Simulation summary

Crystal, Symmetry, System, Method, Remark, Result
asymmetric 43.2° grain boundary (5 -8 4)/(-10 -2 1) (Σ35) in CsCl-type RuAl, -, -, r²SCAN, -, distance from the center of the largest interstitial hole to the nearest nucleus 2.12 Å
4H-carborundum, -, "Si monovacancy (V_Si), on the quasi-cubic site of Si, net spin 2 μB at charge -2 and 1 μB at charge -3", HSE, such energies were too low in their lab check, "vertical photoluminescence energy for electron capture at charge -2 0.13 eV; vertical absorption energy for exciting an electron from the defect at charge -3 to the conduction band 0.79 eV; vertical luminescence energy for valence-band hole capture, initial defect charge -3 2.35 eV; vertical hole photoionization energy of the defect in charge state -2 3.01 eV"
amorphous InGaZnO_x (In/Ga/Zn molar ratio 3/1/2), -, "In atom (neighbours O at 2.03, 2.05, 2.17, 2.19 and 2.43 Å; H at 2.31 Å; nearest metal Zn at 2.91 Å; 2.31 Å from the defect) at interstitial H (charge 0; as H on metal; nearest metals Zn at 1.8 Å, In at 2.3 Å, In at 2.8 Å, Zn at 3.0 Å and Ga at 3.1 Å)", HSE06 on r2SCAN geometries, a learned potential made the glass; the structure isn't a minimum in HSE06; this method's Ga and In couplings were 30 to 70% too small in two measured radicals; the isotropic part lacks core polarization; this form is never the stable one in HSE06, ¹¹⁵In Fermi contact hyperfine coupling -137 MHz; principal hyperfine parameter A_ii of ¹¹⁵In (smallest in magnitude) -125 MHz; second-strongest principal hyperfine coupling to the indium-115 nucleus -141 MHz; strongest principal hyperfine coupling to the indium-115 nucleus -145 MHz
"a 3-atom Ni cluster on bare Ge(100), with buckled dimers (p(2×2))", -, "lowest form found, including any reaction with the surface", r2SCAN+rVV10, "an atom lies within the surface; it reacts with the surface, and a lower structure may well be missing", "min. d(Ni–Ni), intracluster 2.46 Å; d_min to surface Ge 2.25 Å; Σq_Bader over the cluster atoms -0.42 e; μ_spin(cluster), Hirshfeld 0.0 μ_B; metal–support adhesion energy of the whole cluster, with the free cluster held in its adsorbed shape (positive if bound) 9.39 eV"
amorphous InGaZnO_x (In/Ga/Zn molar ratio 2/1/1), -, "H atom (neighbours In at 1.79 Å (which has 4 O), In at 2.02 Å (5 O); nearest O at 2.39 and 2.69 Å) at an O vacancy holding two H (charge 0; as two H on metals; the missing O was bonded to 4 In; nearest metals In at 1.9 Å, In at 2.4 Å, In at 2.6 Å, In at 3.5 Å and In at 3.6 Å)", LAK on r2SCAN geometries, "such values missed their lab check, which had only other elements; a learned potential made the glass; includes a lasting rearrangement of the glass", ²H quadrupolar coupling constant (C_Q) 0.048 MHz; η_Q 0.62
a parallel bilayer of WSi2N4 on MoSi2N4 midway between AbBcBbA BcCaCcB and AbBcBbA CaAbAaC stacking, -, "sites lettered from the bottom, anions in capitals, strained to a common lattice", HSE06-D3(BJ) on r2SCAN+rVV10 geometries, not checked against measurements, electrostatic potential difference (vacuum above minus vacuum below) 0.3 mV
"hydroxylated monoclinic ZrO2(-111), with 4.5 bridging OH per nm²", -, "reaction O-H* + MoOCl4 → O-MoOCl3* + HCl, 1.33 nm² cell", HSE06-D3(BJ)//r2SCAN+rVV10, r2SCAN+rVV10 missed its lab check on barriers; a lower path may exist; includes a rearrangement of the surface, activation barrier from the adsorbed state 0.47 eV
isolated neutral Sr–Ba diatomic system, -, "lowest electronic state found, relative to the separate atoms", scalar-relativistic ωB97M-V, not checked against measurements, interaction potential at an internuclear distance of 2.4 Å 3.706 eV; interaction potential at an internuclear distance of 2.6 Å 2.474 eV; interaction potential at an internuclear distance of 2.8 Å 1.840 eV; interaction potential at an internuclear distance of 3 Å 1.507 eV; interaction potential at an internuclear distance of 3.25 Å 1.211 eV; interaction potential at an internuclear distance of 3.5 Å 0.811 eV
gas-phase dissociative electron attachment e⁻ + Ru(MeCp)2 → Ru(MeCp) + MeCp⁻, -, -, B2GP-PLYP-D3(BJ)//ωB97X-D3(BJ), not checked against measurements, thermochemical threshold at 0 K 4.64 eV
anatase (titanium(IV) oxide), -, "vacancy–Al complex (V_O–Al_Ti), in its lowest form at each charge", HSE, an unsure charge correction; not checked against measurements, "change in defect formation energy at +1.5% volumetric strain under hydrostatic deformation, charge state +1, Fermi level at the VBM -101 meV; formation energy at +2% (001) biaxial strain relative to the unstrained crystal, charge state +1, Fermi level at the valence band maximum -124 meV; strain-induced shift in formation energy for the lowest-energy defect orientation, uniaxial stress along [100], +1% strain, q = +1, E_F = E_VBM -104 meV"
interstitial H near the interface of Si3N4 on the polar faces of Al0.25Ga0.75N, -, "5.4 Å into the amorphous Si3N4 from interface 2, the N face, (000-1), of Al0.25Ga0.75N against Si3N4, bonded to 1 N at charge +1, bonded to 1 Si at charge -1", HSE, one site in one model; shallow levels aren't counted, "stable defect charge at E_F − E_V = 0, with E_V that of Al0.25Ga0.75N 1 e; equilibrium charge state with E_F at the conduction band edge of Al0.25Ga0.75N -1 e"
isolated neutral F–Ge diatomic system, -, "lowest electronic state found, classical scattering by the repulsive part of the potential, by centre-of-mass energy", scalar-relativistic Hartree-Fock, not checked against measurements, momentum transfer cross-section σ_mt at a collision energy of 100 eV 2.56 Å²; momentum transfer cross-section σ_mt at a collision energy of 300 eV 1.52 Å²; momentum transfer cross-section σ_mt at a collision energy of 1000 eV 0.712 Å²; momentum transfer cross-section σ_mt at a collision energy of 3000 eV 0.323 Å²
supported Mo_2 cluster on bare α-MoO3(010), -, unreacted with the surface, HSE06+D3(BJ)//r2SCAN+rVV10, the same calculation in r2SCAN+rVV10 missed its lab check; an atom lies within the surface; the program warned about an electronic state, energy of the heaped or upright form less the flat-lying form -0.09 eV
perovskite SrTiO3 with 1 Mg for Ti and 2 Ta for Ti in 4 formula units, -, "lowest arrangement found, stress-free, space group P-1, pseudocubic axes a ≤ b ≤ c", r2SCAN+rVV10, this method missed its lab check; its symmetry isn't settled; omits the quantum motion that keeps real SrTiO3 non-polar, soft-mode frequency ω_s in the a direction 61 1/cm; b-axis soft-mode frequency 73 1/cm; c-axis soft-mode frequency 61 1/cm; fraction of the a-axis ionic permittivity due to the soft mode 0.60; proportion of the ionic dielectric response along b arising from the soft phonon 0.83; ratio of the soft-mode dielectric strength to the ionic permittivity along c 0.23
"aqueous conversion of [RuF(OH)3(H2O)2] (octahedral, triplet) to [RuF(OH)3(H2O)] (trigonal bipyramidal, singlet)", -, balanced by liquid water, r2SCAN-D4/SMD//B3LYP-D4 with no outer waters, not checked against measurements, "standard Gibbs energy change (ΔG°, 25 °C) 20.8 kJ/mol"
gaseous YF2, -, name: yttrium difluoride, binary-encounter-Bethe (BEB) theory on Hartree-Fock orbitals with an ωB97M-V threshold, not checked against measurements; Hartree-Fock's electronic state may differ from DFT's, total electron ionization cross section at 8 eV 0.546 Å²; total electron ionization cross section at 10 eV 1.18 Å²; total electron ionization cross section at 12 eV 1.66 Å²; total electron ionization cross section at 15 eV 2.13 Å²; total electron ionization cross section at 20 eV 3.04 Å²; total electron ionization cross section at 30 eV 4.43 Å²
HfF4 (100) surface, -, "reaction Hf(PMe3)2* + 4 F* → Hf vacancy + HfF4(PMe3)2(g) at a top Hf atom (originally bonded to 6 F), 1.52 nm² cell", RPBE//r2SCAN+rVV10, not checked against measurements; a state may be metastable, desorption energy (E_des) of the etch product -0.72 eV
monoclinic hafnium(IV) oxide, -, "Cr-for-Hf substitution (Cr_Hf), net spin 1 μB at charge +1 and 2 μB at charge 0", r²SCAN, "from an extrapolated curve; such barriers missed their lab check, and real ones can be far lower", classical electron capture barrier at charge +1 from the configuration coordinate diagram 2.43 eV
amorphous phase of InGaZnO4 (270 K/ps quench), -, "Zn atom (bonded to 3 O; to 4 O without the defect; 2.68 Å from the defect) at an O vacancy (charge +2; the missing O was bonded to 1 In and 2 Zn; nearest metals Zn at 2.6 Å, Zn at 2.7 Å, In at 3.1 Å, Zn at 3.5 Å and Ga at 3.6 Å)", HSE06 on r2SCAN geometries, such values missed their lab check; a learned potential made the glass; includes a lasting rearrangement of the glass, ⁶⁷Zn NMR quadrupolar coupling parameter C_Q 53.0 MHz
diarsenic triselenide, #12, O interstitial defect (O_i), r2SCAN+rVV10 with HSE06 band edges, a further charge may be stable; a lower state may be missing; this method missed its lab check, highest stable defect charge state 0.00 e; lowest value of q among the stable charge states -2 e
regular O site near the interface between amorphous InGaZnO4 and amorphous HfO2 on top of it, -, "6.5 Å into the amorphous InGaZnO4 from interface 2, total charge +1, reaction: O-H → H on another O, sought towards the channel's middle", HSE, one path at one site in one model; not checked against measurements, "ΔE‡ (forward) 0.38 eV; back-reaction barrier, E_b,rev 0.79 eV; ΔE = E_final − E_initial -0.41 eV"
the aqueous cleavage of the B-O bond of BF2-OSi(OH)3 (a cluster model of borosilicate glass) by HF, -, "3 further explicit waters, etchant at 1 mol/L, associative path", PBE0-D3(BJ)/SMD//B3LYP-D4, "this method missed its lab check; rough, as its top isn't a saddle", "overall free-energy barrier ΔG‡ (25 °C, largest climb from the reactants or any earlier minimum) 89.6 kJ/mol; log10 of the per-bond transition state theory rate in s⁻¹ at 25 °C in 1 M etchant -2.9"
2H-WS2, P63/mmc, Zr on W's site, r2SCAN+rVV10 with HSE06 band edges, a further charge may be stable, highest stable defect charge state 0.00 e; lowest value of q among the stable charge states -2 e
amorphous InGaO_x (In/Ga = 1/2), -, "O atom (bonded to 2 In and 2 Ga; 2.76 Å from the defect) at interstitial H (charge -1; as H on metal; nearest metals In at 1.9 Å, In at 1.9 Å, Ga at 2.7 Å, Ga at 2.8 Å and Ga at 3.3 Å)", HSE06 on r2SCAN geometries, such values missed their lab check; a learned potential made the glass; usually not the lowest form at this charge, ¹⁷O quadrupole coupling constant (C_Q) 3.55 MHz
gaseous aniline, -, "C atom (bonded to N and 2 C), isolated molecule", PBEsol ΔSCF on r2SCAN+rVV10 geometries, -, "C 1s core ionization energy (vacuum-level reference, calibrated using one measured peak) 291.40 eV; C 1s CLS relative to C coordinated to 4 H in an isolated CH4 molecule 0.56 eV"
α-quartz SiO2, P3221, "vacancy of Si next to interstitial H, charge -3, atom: O with 1 H at 1.06 Å and 1 Si at 1.58 Å, 1.1 Å from the defect", PBEsol ΔSCF on r2SCAN geometries, such values missed their lab check; an unsure alignment, O 1s binding energy shift with respect to the pristine bulk -3.63 eV
reaction Al(N(CH3)2)2(iPr-amd)* → Al(N(CH3)2)2* + iPr-amd* on Al/Co-terminated CoAl(110), -, "iPr-amd: N,N'-diisopropylacetamidinate", harmonic transition-state theory on r2SCAN+rVV10//rev-vdW-DF2, the same calculation in rev-vdW-DF2 missed its lab check on barriers; the slab's lower magnetic state isn't used, "log₁₀ of the forward rate constant k_f (s⁻¹) at 200 °C 12.7; log₁₀ of the forward rate constant k_f (s⁻¹) at 300 °C 12.6; log₁₀ of the forward rate constant k_f (s⁻¹) at 400 °C 12.5; log10(k_rev/s⁻¹) at 300 °C, per site at unit coverages 6.7; log10 of the fraction of gas-phase collisions with the surface that lead to reaction at 300 °C 0.0"
amorphous In-Ga oxide (In:Ga = 1:1), -, "O atom (bonded to 3 Ga; 2.54 Å from the defect) at an O vacancy (charge +2; the missing O was bonded to 2 In and 1 Ga; nearest metals In at 2.2 Å, In at 2.2 Å, Ga at 2.3 Å, Ga at 3.5 Å and Ga at 3.5 Å)", HSE06 on r2SCAN geometries, such values missed their lab check; a learned potential made the glass, ¹⁷O quadrupole coupling constant (C_Q) 5.35 MHz
gaseous Mg(NEtMe)(OH), -, name: (ethylmethylamido)(hydroxo)magnesium, binary-encounter-Bethe (BEB) theory on Hartree-Fock orbitals with an ωB97M-V threshold, not checked against measurements, maximum total electron-impact ionization cross section 15.0 Å²; peak position of the electron-impact ionization cross section 74 eV
TiB2, P6/mmm, "O trapped at a vacancy of Ti, O next to 2 B, including the vacancy's formation, O taken from H2O with release of H2, removed Ti referred to the pure element", RPBE on rescaled r2SCAN geometries, not checked against measurements, E_sol (no ZPE) 8.06 eV; E_sol incl. r2SCAN ZPE 7.87 eV
GaBr⁻ + Br dissociation channel of isolated GaBr2⁻, -, -, ωB97M-V//ωB97X-D3(BJ), not checked against measurements, dissociation energy at 0 K 4.31 eV
Sc-doped rutile TiO2 with 2 Sc replacing Ti and 1 O vacancy per 8 formula units, -, "lowest arrangement found, (110) film clamped to the lattice of MoO2, space group Cm", r2SCAN+rVV10, not checked against measurements; for one orientation of the dopants, fraction of O character at the top of the valence band 0.97; Ti-projected weight of the conduction band edge 0.85; O-projected weight of the conduction band edge 0.12